Calculated properties

an N vacancy near the interface of SiO2 on the polar faces of Al0.25Ga0.75N (3.9 Å into the Al0.25Ga0.75N from interface 1, the metal face, (0001), of Al0.25Ga0.75N against SiO2, at a site bonded to 2 Al + 2 Ga) was studied in HSE06 (remark: one site in one model; includes a wider rearrangement of the stack; this method missed its lab check), where its optical (vertical) defect level for charge +1 → 0, referenced to the valence band edge of Al0.25Ga0.75N equals 3.98 eV, its Franck-Condon shift in the final state of the +1 → 0 charge transition equals 0.73 eV, its optical (vertical) defect level for charge 0 → +1, referenced to the valence band edge of Al0.25Ga0.75N equals 2.38 eV, its Franck-Condon shift in the final state of the 0 → +1 charge transition equals 0.87 eV and its ΔQ (+1/0) equals 3.3 amu^½ Å.